Compound	System	Method	Ga–H interatomic distance (central atom to ligand) [Å]	Distance between Ga and N [Å]	θ_H-Ga-H [degrees]	Minimum bond angle θ(H–Ga–N) [degrees]	Largest angle subtended at Ga by H and N [degrees]
gaseous GaH2(hmds)⁻	doublet, anion of: (bis(trimethylsilyl)amido)dihydridogallium	ωB97X-D3(BJ)	1.622	1.985	112	106	108